First-principles data

According to r2SCAN on HSE06 geometries, a Ga dopant on a Si site paired with a Cu interstitial defect (Ga_Si–Cu_i) in α-quartz SiO2 (charge -1, spin 1/2, about C1 symmetry, nucleus: Cu with 2 O at 1.96 to 2.29 Å and 1 Si at 2.34 Å, part of the defect and with the most spin) (remark: transition-metal guests' couplings missed their lab check; this charge is never the stable one) has an isotropic ⁶³Cu hyperfine coupling a of 3242 MHz and an axial ⁶³Cu hyperfine coupling b (A∥ = a + 2b) of 40.1 MHz.
At the PBEsol on HSE06 geometries level, a Cu dopant on a Zn site paired with a Ga dopant on a Zn site (Cu_Zn–Ga_Zn) in wurtzite ZnO (P6_3mc) (charge +1, spin 1/2, about C1 symmetry, nucleus: Cu with 4 O at 1.91 to 2.20 Å, part of the defect and with the most spin) (remark: transition-metal guests' couplings missed their lab check; much of the isotropic part may be the PAW potential's error; the orbital term is left out, and may be large) shows an isotropic ⁶³Cu hyperfine coupling a of -163 MHz.